DFT results

formula & symmetry & system & measured & method & remark & result \\
\hline
NbTaTiN$_3$ & Imm2, no. 44 & uniaxial [010] strain of +1% & - & r2SCAN & - & cell volume per atom 10 Å3/atom \\
CuTi & P$\bar{6}$m2, no. 187 & - & CuTi (amorphous): Young's modulus = 96.7 GPa (293 K) & EAM (force field) & doubtful: it relaxed to a cell whose proportions differ from the given one's by over 8% & shear modulus (VRH average) 33.44 GPa; E$_{Hill}$ 89.94 GPa; elastic stiffness c11 137.1 GPa; elastic stiffness c12 93.67 GPa; elastic stiffness c13 55.73 GPa; elastic stiffness c33 184.4 GPa \\